Computed values

When BiNa$_{2}$SbS$_{3}$Se in Pmm2, No. 25 (2/2 superlattice) is calculated with DFT-PBE, the ΔE$_{f}$ is -0.7 eV/atom.